We ran r2SCAN ΔSCF on r2SCAN+rVV10 geometries on a surface O atom (bonded to H and Si, and to Mn of the adsorbate; level with the adsorbate-free surface's top heavy atom) beside the adsorbed product of the step O-Mn(EtCp)* + HCOOH → O-Mn(O2CH)* + EtCpH (earlier: Mn(EtCp)2 binds at O-H and loses EtCp as EtCpH) on α-cristobalite SiO2(101) with 4.9 single silanols per nm² (coverage 0.61 per nm²) (remark: its lab check passed, but had no case like this; the product may have lower forms) and found that its O 1s binding energy (referenced to the vacuum level of the adsorbate-free surface, calibrated to one measured line) is 539.18 eV, its ΔBE(O 1s) vs. the substrate peak is 1.21 eV, its initial-state O 1s chemical shift referenced to the substrate signal is 0.84 eV and its O 1s final-state shift vs. the substrate line is 0.37 eV.